Calculated properties

α-cristobalite SiO2(101) with 4.9 single silanols per nm², reaction O-Zr(NMe2)2(OH)* + H2O → O-Zr(NMe2)(OH)2* + HNMe2 (co-reactant's ligand exchange; following O-H* + Zr(NMe2)4 → O-Zr(NMe2)3* + HNMe2 and then O-Zr(NMe2)3* + H2O → O-Zr(NMe2)2(OH)* + HNMe2; the grafted Zr is bonded to one O and one OH of the surface), 1.63 nm² cell / r2SCAN+rVV10 / highest occupied orbital energy E_HOMO of the reacted slab (vacuum level at zero, any gaseous product desorbed): -5.60 eV / E_LUMO − E_vac of the slab after reaction, with any gaseous byproduct removed: -1.55 eV / net change over the step in the simulation cell's out-of-plane dipole (positive outwards, initial surface to final surface, any gas-phase product removed): 0.01 e Å
Si(110) with all other surface sites terminated by H, reaction AsH2* + H* → AsH* + H2(g) (elimination from an adsorbed fragment; the group's H leaves with the other site's H) at two bonded surface atoms (Ge-AsH2 and Ge-H), 1.25 nm² cell / r2SCAN+rVV10 (remark: its k-points omit Γ, so the gap may be too wide) / vacuum-aligned highest occupied eigenvalue of the initial slab: -5.29 eV / lowest unoccupied eigenvalue of the slab prior to the step (E_vac = 0): -3.25 eV
H-terminated Si(100)-(2×1) (one H per dimer atom), etch step (*Si)2(*SiH)SiH → the surface without it + SiH2(g) (SiH2 leaving, with its neighbour's H), 1.18 nm² cell / r2SCAN+rVV10 (remark: for the first to leave a perfect terrace; its k-points omit Γ, so the gap may be too wide) / highest occupied orbital energy ε_HOMO of the slab relative to E_vac (post-step, any volatile product removed): -5.16 eV / vacuum-referenced energy of the slab's lowest unoccupied state after reaction and desorption of any volatile product: -4.44 eV
H-terminated Ge(100)-(2×1) (one H per dimer atom), etch step (*Ge)Ge(OH)3 + H2O(g) + NH3(g) → *GeH + Ge(OH)4(g) + NH3(g) (H2O breaking the last Ge-Ge back bond, with NH3 as the proton's relay; once the site has reacted with 2 H2O), 1.28 nm² cell / r2SCAN+rVV10 (remark: its k-points omit Γ, so the gap may be too wide) / pre-reaction highest occupied energy level of the slab with respect to vacuum: -4.89 eV / vacuum-referenced lowest unoccupied eigenvalue of the slab prior to the step: -3.40 eV
amorphous Si3N4 substrate covered with NH2 at 4.3 per nm² and NH at 4.3 per nm², etch step (*N)3SiF + HCl(g) → (*N)2SiClF + *NH (HCl breaking the Si-N back bond), at the Si that starts bonded to F at 1.60, N at 1.73, N at 1.76 and N at 1.78 Å, whose 1.73 Å bond breaks, 1.16 nm² cell / r2SCAN+rVV10 (remark: one patch of a glass that a learned potential made; one site of one small amorphous model; the surface is metastable, as it has a lower form) / pre-reaction highest occupied energy level of the slab with respect to vacuum: -4.91 eV / vacuum-referenced lowest unoccupied eigenvalue of the slab prior to the step: -1.03 eV